Calculated properties

DFT-r2SCAN gives Gd4ON3 (Cmmm, no. 65) a theoretical bandgap of 0.00 eV. DFT-r2SCAN gives Ca2Pd3Ga4Si (P-4m2) a Fermi-level density of states of 0.40 per eV per atom.